First-principles data

When gaseous HfCl4(NH3)⁻ (doublet, anion of: amminetetrachlorohafnium) is calculated with ωB97X-D3(BJ), the Hirshfeld charge on the Hf atom is 0.30 e, the least positive Hirshfeld charge on one Cl atom is -0.38 e, the most positive Hirshfeld charge on one Cl atom is -0.34 e, the Hirshfeld charge on the ammine ligand is 0.14 e, the Hirshfeld spin population on the Hf atom is 0.80 and the lowest Hirshfeld spin population on one Cl atom is 0.03.
We ran ωB97X-D3(BJ) on gaseous HfCl4(thf)⁺ (doublet, cation of: tetrachloro(tetrahydrofuran)hafnium) and found that its Hirshfeld charge on the Hf atom is 0.67 e, its least positive Hirshfeld charge on one Cl atom is -0.10 e, its most positive Hirshfeld charge on one Cl atom is 0.07 e, its Hirshfeld charge on the tetrahydrofuran ligand is 0.46 e, its Hirshfeld spin population on the Hf atom is 0.01 and its lowest Hirshfeld spin population on one Cl atom is 0.00.
When gaseous HfCl4(CO)⁺ (doublet, cation of: carbonyltetrachlorohafnium) is calculated with ωB97X-D3(BJ), the Hirshfeld charge on the Hf atom is 0.69 e, the least positive Hirshfeld charge on one Cl atom is -0.06 e, the most positive Hirshfeld charge on one Cl atom is 0.10 e, the Hirshfeld charge on the carbonyl ligand is 0.26 e, the Hirshfeld spin population on the Hf atom is 0.00 and the lowest Hirshfeld spin population on one Cl atom is 0.00.
When gaseous Hf(NHMe)(OMe)3⁺ (doublet, cation of: trimethoxo(methylamido)hafnium) is calculated with ωB97X-D3(BJ), the Hirshfeld charge on the Hf atom is 0.95 e, the Hirshfeld charge on the methylamido ligand is 0.42 e, the Hirshfeld charge on each methoxo ligand is -0.12 e, the Hirshfeld spin population on the Hf atom is 0.02, the Hirshfeld spin population on the methylamido ligand is 0.94 and the Hirshfeld spin population on each methoxo ligand is 0.
We ran ωB97X-D3(BJ) on gaseous HfCl2(NH2)2⁻ (doublet, anion of: diamidodichlorohafnium) and found that its Hirshfeld charge on the Hf atom is 0.35 e, its Hirshfeld charge on each Cl atom is -0.39 e, its Hirshfeld charge on each amido ligand is -0.28 e, its Hirshfeld spin population on the Hf atom is 0.89, its Hirshfeld spin population on each Cl atom is 0.03 and its Hirshfeld spin population on each amido ligand is 0.03.
When gaseous HfF4(OMe2)⁻ (doublet, anion of: (dimethyl ether)tetrafluorohafnium) is calculated with ωB97X-D3(BJ) (remark: the ion is at best metastable), the Hirshfeld charge on the Hf atom is 0.39 e, the least positive Hirshfeld charge on one F atom is -0.37 e, the most positive Hirshfeld charge on one F atom is -0.34 e, the Hirshfeld charge on the dimethyl ether ligand is 0.01 e, the Hirshfeld spin population on the Hf atom is 0.91 and the lowest Hirshfeld spin population on one F atom is 0.01.
We ran ωB97X-D3(BJ) on gaseous HfF4(thf) (name: tetrafluoro(tetrahydrofuran)hafnium) and found that its Hirshfeld charge on the Hf atom is 0.88 e, its Hirshfeld charge on each F atom is -0.29 e and its Hirshfeld charge on the tetrahydrofuran ligand is 0.29 e.
When gaseous HfCp(NMe2)2 (name: (cyclopentadienyl)bis(dimethylamido)hafnium) is calculated with ωB97X-D3(BJ), the Hirshfeld charge on the Hf atom is 0.47 e, the Hirshfeld charge on the cyclopentadienyl ligand is -0.09 e, the least positive Hirshfeld charge on one dimethylamido ligand is -0.19 e, the most positive Hirshfeld charge on one dimethylamido ligand is -0.18 e, the Hirshfeld spin population on the Hf atom is 0.81 and the Hirshfeld spin population on the cyclopentadienyl ligand is 0.14.
When gaseous HfCl2Br2⁺ (doublet, cation of: dibromodichlorohafnium) is calculated with ωB97X-D3(BJ), the Hirshfeld charge on the Hf atom is 0.77 e, the Hirshfeld charge on each Cl atom is -0.06 e, the Hirshfeld charge on each Br atom is 0.17 e, the Hirshfeld spin population on the Hf atom is -0.01, the Hirshfeld spin population on each Cl atom is 0.00 and the Hirshfeld spin population on each Br atom is 0.50.
We ran ωB97X-D3(BJ) on gaseous HfCl2(NMe2)2 (name: dichlorobis(dimethylamido)hafnium) and found that its Hirshfeld charge on the Hf atom is 0.66 e, its Hirshfeld charge on each Cl atom is -0.25 e and its Hirshfeld charge on each dimethylamido ligand is -0.08 e.
When gaseous HfCl3(SMe)⁻ (doublet, anion of: trichloro(methanethiolato)hafnium) is calculated with ωB97X-D3(BJ), the Hirshfeld charge on the Hf atom is 0.32 e, the Hirshfeld charge on each Cl atom is -0.34 e, the Hirshfeld charge on the methanethiolato ligand is -0.31 e, the Hirshfeld spin population on the Hf atom is 0.80, the Hirshfeld spin population on each Cl atom is 0.04 and the Hirshfeld spin population on the methanethiolato ligand is 0.09.
When gaseous Hf(MeCp)(NMe2)⁻ (doublet, anion of: (dimethylamido)(methylcyclopentadienyl)hafnium) is calculated with ωB97X-D3(BJ), the Hirshfeld charge on the Hf atom is 0.05 e, the Hirshfeld charge on the methylcyclopentadienyl ligand is -0.58 e, the Hirshfeld charge on the dimethylamido ligand is -0.47 e, the Hirshfeld spin population on the Hf atom is 0.78, the Hirshfeld spin population on the methylcyclopentadienyl ligand is 0.22 and the Hirshfeld spin population on the dimethylamido ligand is 0.00.
We ran ωB97X-D3(BJ) on gaseous Hf(SH)⁻ (singlet, rearranged, anion of: (sulfanyl)hafnium) and found that its Hirshfeld charge on the Hf atom is -0.11 e.
When gaseous HfCl4(py)⁻ (doublet, anion of: tetrachloro(pyridine)hafnium) is calculated with ωB97X-D3(BJ), the Hirshfeld charge on the Hf atom is 0.58 e, the least positive Hirshfeld charge on one Cl atom is -0.31 e, the most positive Hirshfeld charge on one Cl atom is -0.29 e, the Hirshfeld charge on the pyridine ligand is -0.37 e, the Hirshfeld spin population on the Hf atom is 0.09 and the lowest Hirshfeld spin population on one Cl atom is 0.00.
We ran ωB97X-D3(BJ) on gaseous HfCpMe3⁻ (doublet, anion of: (cyclopentadienyl)trimethylhafnium) (remark: the ion is at best metastable) and found that its Hirshfeld charge on the Hf atom is 0.48 e, its Hirshfeld charge on the cyclopentadienyl ligand is -0.41 e, its Hirshfeld charge on each methyl ligand is -0.35 e, its Hirshfeld spin population on the Hf atom is 0.60, its Hirshfeld spin population on the cyclopentadienyl ligand is 0.29 and its Hirshfeld spin population on each methyl ligand is 0.04.
When gaseous HfO2⁺ (doublet, cation of: hafnium dioxide) is calculated with ωB97X-D3(BJ), the Hirshfeld charge on the Hf atom is 1.50 e, the least positive Hirshfeld charge on one O atom is -0.34 e, the most positive Hirshfeld charge on one O atom is -0.16 e, the Hirshfeld spin population on the Hf atom is -0.04, the lowest Hirshfeld spin population on one O atom is 0.17 and the highest Hirshfeld spin population on one O atom is 0.88.